formula & symmetry & case & method & remark & cleavage energy [J/m2] \\
\hline
YInTe$_{2}$Cl$_{2}$ & Pc & two-dimensional structure, 2 layers & PBE+D3(BJ) & - & 0.2 \\
GaSe & C2/m & two-dimensional structure, 1 layer & r2SCAN+D3(BJ) & - & 0.3 \\
Ga2TeSe & R3m & sheet, 3 layers & PET-MAD-S 1.6+D3(BJ) (machine-learned potential) & - & 0.3 \\
InTe & P6$_{3}$/mmc & two-dimensional structure, 2 layers & PET-OMat-S+D3(BJ) (machine-learned potential) & - & 0.3 \\
MoSeTe & R3m & two-dimensional structure, 2 layers & SevenNet-0+D3(BJ) (machine-learned potential) & - & 0.6 \\
BP & P6$_{3}$/mmc & two-dimensional structure, 1 layer & LDA & - & 0.2 \\
MoReS$_{4}$ & Pm & two-dimensional structure, 2 layers & PBE+D3(BJ) & - & 0.6 \\
Sb$_{2}$Te$_{3}$ & R-3m & two-dimensional structure, 1 layer & MACE-MPA-0+D3(BJ) (machine-learned potential) & - & 0.5 \\
r-BN & R3m & two-dimensional structure, 3 layers & vdW-DF2 & - & 0.4 \\
Zn$_{2}$In$_{2}$S$_{5}$ & P6$_{3}$mc & two-dimensional structure, 1 layer & PET-OMAD-S+D3(BJ) (machine-learned potential) & - & 1.0 \\
rhombohedral Sb$_{2}$Se$_{3}$ & - & two-dimensional structure, 3 layers & PBE+D3(BJ) & - & 0.4 \\
Sn2S3Se & C2/m & sheet, 1 layer & LDA & - & 0.2 \\
berndtite (SnS$_{2}$) & P-3m1 & two-dimensional structure, 1 layer & LDA & - & 0.3 \\
NbMoS$_{4}$ & Pmma & two-dimensional structure, 2 layers & PBE+D3(BJ) & - & 0.6 \\
MoSTe & Cm & sheet, 2 layers & MACE-MPA-0+D3(BJ) (machine-learned potential) & - & 0.5 \\
NbSSe & P6$_{3}$mc & two-dimensional structure, 3 layers & LDA & doubtful: it includes the strain energy of another functional's geometry & 0.3 \\
HfZrTaSe$_{6}$ & Cm & two-dimensional structure, 1 layer & PBE+D3(BJ) & - & 0.5 \\
ordered InSe$_{0.5}$S$_{0.5}$ & R3m & two-dimensional structure, 1 layer & PET-MAD-S 1.6+D3(BJ) (machine-learned potential) & - & 0.3 \\
CdI2-type PtSe$_{2}$ & - & two-dimensional structure, 1 layer & PBE+D3(BJ) & - & 0.7 \\
AlNbN$_{2}$Br$_{2}$ & Pm & two-dimensional structure, 2 layers & vdW-DF-cx & - & 0.4 \\
InGaSSe & R3m & two-dimensional structure, 4 layers & PBE+D3(BJ) & - & 0.3 \\
GaS & P63mc & sheet, 3 layers & SevenNet-l3i5+D3(BJ) (machine-learned potential) & - & 0.3 \\
NbOSe & P6$_{3}$mc & two-dimensional structure, 1 layer & LDA & - & 0.2 \\
TiSnTaS$_{6}$ & R3 & two-dimensional structure, 2 layers & r2SCAN+D3(BJ) & - & 0.4 \\
ordered MoS$_{0.5}$Se$_{1.5}$ & P2$_{1}$/m & two-dimensional structure, 2 layers & SevenNet-l3i5+D3(BJ) (machine-learned potential) & - & 0.5 \\
YCBr & C2/m & sheet, 2 layers & vdW-DF-cx & - & 0.2 \\
orthorhombic WTe$_{2}$ & - & two-dimensional structure, 1 layer & PBE+D3(BJ) & - & 0.6 \\
WMoTe4 & Cm & sheet, 3 layers & r2SCAN+D3(BJ) & - & 0.4 \\
Hg$_{2}$GeO$_{4}$ & Fddd & two-dimensional structure, 1 layer & LDA & doubtful: it relaxed to a cell whose proportions differ from the given one's by over 8% & 1.1 \\
NiClI & R3m & sheet, 1 layer & LDA & - & 0.2 \\
romarchite (SnO) & - & two-dimensional structure, 3 layers & optB88-vdW & - & 0.4 \\
FeS & P4/nmm & sheet, 1 layer & PBE+D3(BJ) & - & 0.5 \\